| compound | symmetry | case | theory | minimum vertical separation between the two highest valence bands near the VBM (HSE06) [eV] |
|---|---|---|---|---|
| monoclinic Cd1 La2 O6 Sn1 | P2₁/c, No. 14 | carriers: holes | HSE06 | 0.00 |